Computed values

compound  space group  case  functional  remark  result
cluster of 6 Ag atoms on W(110) precovered with 0.5 ML of O at threefold sites in a (2×1) pattern  -  most stable configuration found, no reaction with the surface  r2SCAN+rVV10  this method missed its lab check; a larger cell may hold a lower, longer shape; the flat form isn't level  −E$_{form}$ per atom of the adsorbed cluster, relative to isolated adatoms (positive = stable) 0.04 eV; adatom detachment energy (one atom, final state an isolated adatom) 0.23 eV; energy per atom relative to the bulk metal 0.62 eV; E$_{bind}$ per atom, free-atom reference (positive = stable) 2.55 eV; dissociation energy into adsorbed 4-atom and 2-atom clusters -0.07 eV; dissociation energy into adsorbed 3-atom and 3-atom clusters -0.75 eV
beta-Ga$_{2}$O$_{3}$  -  Ca substitutional on Ga neighboring a vacancy on the O sublattice, Ga site: 4-fold O coordination, mean distance 1.84 Å, O site: 3-fold Ga coordination, mean distance 1.91 Å, net moment 1 μB (q = +2) and 0 μB (q = +1), metastable geometry for q = +1  DD-r2SCAN  such barriers missed their lab check, and real ones can be far lower  classical thermal barrier for electron capture from the 1D configuration-coordinate model, starting charge state +2 1.23 eV; activation barrier for capture of an electron at charge +2, Marcus model 1.40 eV
the reaction SiHBr2* → SiHBr* + Br* on Si-terminated hexagonal MoSi2(10-11)  -  -  harmonic transition-state theory on r2SCAN+rVV10//rev-vdW-DF2  the same calculation in rev-vdW-DF2 missed its lab check on barriers; the surface itself rearranges; a bond is so stretched that an adsorbate may be little more than its pieces; the path may not begin at the reactant's pose  lg(k$_{fwd}$/s⁻¹) at 200 °C 9.8; lg(k$_{fwd}$/s⁻¹) at 300 °C 10.2; lg(k$_{fwd}$/s⁻¹) at 400 °C 10.6
ABC-type thermal ALD of CoSi$_{2}$ (A = CoCp(CO)2, B = SiH$_{4}$, C = H$_{2}$) on CoSi$_{2}$(110) with Co/Si termination  -  doses: 10 Pa for 2 s then 100 Pa for 10 s then 100 Pa for 10 s, with 5 s purges  a mean-field microkinetic model on r2SCAN+rVV10//rev-vdW-DF2 (worse than guessing on published processes)  this model missed its lab check; the precursor already loosens a ligand as it lands; the model has no sink for the precursor's carbon, so any that stays limits growth; no growth of CoSi2, with solid SiC favoured; that may be false, as this functional puts deposition too far uphill  net Co deposition per ALD cycle at 300 °C 0.00 atoms/nm²; net Si deposition per ALD cycle at 300 °C 0.0057 atoms/nm²
AlN (wurtzite), Y content 8.33% of all cation sites, adjacent basal planes filled in turn by Y  -  lowest unconstrained ferroelectric switching pathway identified for 48 f.u., Al$_{44}$Y$_{4}$N$_{48}$ supercell, zero external stress  DFT-PBEsol  not checked against measurements  switching barrier E$_{b}$ 80.0 meV per formula unit
HCOOH* → HCO* + OH* on PF$_{3}$-precovered Rh(111) (3.0 PF$_{3}$/nm²)  -  lateral cell area: 1.01 nm²  r2SCAN+rVV10//rev-vdW-DF2  not checked against measurements; the slab's lower magnetic state isn't used  reaction energy E$_{rxn}$, non-interacting separate adsorbates -0.16 eV
amorphous SiO$_{2}$ layer between (110)-oriented tungsten electrodes with an additional 1.8 oxygen atoms per square nanometre  -  O atom (bonded to 2 Si at 1.63 Å and 1 La at 2.71 Å; bonded to the added La; 4.5 Å into the amorphous SiO2 from the electrode's outer plane) at La on Si's site (3.0 Å into the amorphous SiO2 from the electrode's outer plane) in a stack  LAK ΔSCF on r2SCAN geometries  atoms' shifts narrowly missed their lab check; one small model of the interface; the stack has a lower, rebuilt form; includes a wider rearrangement of the stack; atoms move off their sites; the shift's zero is unsure by a few tenths of an eV  O 1s XPS peak shift toward higher binding energy relative to the mean line of defect-free a-SiO$_{2}$ at 3–5.5 Å from the metal 0.86 eV
β-Si3N4(10-10) with 4.5 NH2 and 4.5 NH per nm²  -  band of the antisymmetric deformation of CH3 bonded to Si (6 modes per cell) at the reacting site after the step N-H* + SiMe3(NMe2) → N-SiMe3* + HNMe2, 1.3 nm² cell  rev-vdW-DF2  such values missed their lab check in r2SCAN+rVV10; the product may have lower forms  intensity-weighted centroid of the harmonic frequencies 1416 cm⁻¹
Ge dangling bond backed by two Si and one Ge near the interface of SiO$_{2}$ on relaxed Si$_{0.25}$Ge$_{0.75}$(001)  -  1.4 Å into the Si0.25Ge0.75 from interface 1, total charge 0, reaction: Ge• + HCl → Ge-Cl + H  DFT-r2SCAN  one path at one site in one model; the released atom ends up bonded, not free; not checked against measurements  energy of the initial state with respect to the neutral dangling bond plus free HCl 0.57 eV; ΔE$_{TS}$ vs. DB⁰ + HCl(g) 1.46 eV; energy change from the isolated neutral dangling bond and gaseous HCl to the final state 0.38 eV
Cu  Fm$\bar{3}$m  ordered substitutional alloy with Be occupying 1/16 of the Cu sites, Cu$_{15}$Be (charge state 0, space group Im-3m)  DFT-r2SCAN  -  average cell edge a reduced to the host unit cell 3.554 angstrom
aqueous [Fe(C4H5O6)(H2O)4]⁺  -  octahedral, quintet, ligand bound by 1 alcohol OH and 1 carboxyl O, protonated at alcohol O, carboxyl O and coordinated alcohol O; ligand, in any protonation state: L-tartrate  ωB97M-V/SMD//B3LYP-D4 with no outer waters  -  HOMO level -8.676 eV; LUMO level (possibly a diffuse orbital) 0.424 eV; continuum solvation free energy ΔG$_{solv}$ -457.7 kJ mol⁻¹; dipole moment about the center of mass 19.75 D
amorphous In-Zn mixed oxide with a molar In-to-Zn ratio of 2:1  -  O atom (neighbours Zn at 2.03 Å (which has 4 O), Zn at 2.08 Å (4 O), In at 2.09 Å (5 O), In at 2.17 Å (5 O); 3.36 Å from the defect) at an O vacancy (charge +2; the missing O was bonded to 3 In; nearest metals In at 2.0 Å, In at 2.3 Å, Zn at 3.3 Å, In at 3.3 Å and In at 3.6 Å)  DFT-r2SCAN  not checked against measurements; a learned potential made the glass; the structure isn't a minimum in HSE06; includes a lasting rearrangement of the glass; without the cell's charged background, about 0.2 eV higher per unit of positive charge; with the core hole its sign may differ  initial-state contribution to the O 1s binding energy shift from the average over O atoms in the defect-free film -0.03 eV; O 1s binding energy shift in the initial-state approximation, relative to the same atom without the defect -0.32 eV
the reaction Ni(CH2CHCH2)(Cp)* → Ni(Cp)* + CH2CHCH2* on Si-terminated NiSi2(111) precovered with 5.2 I per nm²  -  1.15 nm² cell  harmonic transition-state theory on RPBE//rev-vdW-DF2  may be too fast, as any rise to the separated fragments isn't counted; the reactant is unbound in this method, so this means little  lg(k$_{fwd}$/s⁻¹) at 200 °C 6.4; lg(k$_{fwd}$/s⁻¹) at 300 °C 7.7; lg(k$_{fwd}$/s⁻¹) at 400 °C 8.5
O2 adsorbed on Ru(0001) precovered with 4.9 C2H5 per nm²  -  1.02 nm² cell  r2SCAN+rVV10//rev-vdW-DF2  the same calculation in rev-vdW-DF2 missed its lab check on clean surfaces; an adsorbed state may be short-lived; the layer has a lower arrangement that the search missed; the search may have missed a lower arrangement of the layer  E$_{ads}$ (negative if bound) -1.14 eV
bare (0001) surface of α-Al$_{2}$O$_{3}$  -  band of the antisymmetric N-C stretch of CH3 bonded to N (the lower in wavenumber of 2 such; one mode per cell) at the reacting site after the step SiMe2(NMe2)2 → SiMe2(NMe2)* + NMe2*, A$_{cell}$ = 1.4 nm²  r2SCAN+rVV10  other bonds also changed, which the equation doesn't show; the product may have lower forms  average interatomic distance in the bonds that stretch 1.492 angstrom; Cartesian force constant of the bonded pair projected onto the bond axis 16.2 eV/Å²; fraction of the band's vibrational character from the assigned motion 67 %
interstitial O near the interface of Al2SiO5 on GaN(0001)  -  4.6 Å into the amorphous Al2SiO5 from interface 2, the N face, (000-1), of GaN against Al2SiO5, bonded to 2 Al + 1 O at charge 0, bonded to 2 Al at charge -2, Fermi level at the VBM of GaN, against O2 molecules  DFT-HSE06  one site in one model; its depth differs with its charge; not checked against measurements  defect formation energy in charge state -1 2.52 eV